According to r²SCAN+rVV10, UOTe (P4/nmm) has a density of 10.44 g/cm3, a decomposition energy (negative if stable) of -40 meV atom⁻¹, an E_coh of 6.20 eV per atom and a total density of states (TDOS) at EF of 0.17 per eV per atom. Experiment gives it a density of 10.55 g/cm³ (tetragonal).

At the r²SCAN level, the (001) surface plane of thorium osmium phosphide ThOs2P2 (Pnma) shows a surface formation energy of 1.72 J m-2.

At the r²SCAN level, the lithium calcium titanium oxide Li2CaTiO4 (I-42m) shows a net magnetization of 0.00 μB/atom.

At the r²SCAN level, Ni5InTe2 (I4/mmm) shows a density of 7.79 g/cm3, a decomposition energy (negative if stable) of 1 meV atom⁻¹, an E_coh of 3.95 eV per atom and a total density of states (TDOS) at EF of 0.37 per eV per atom.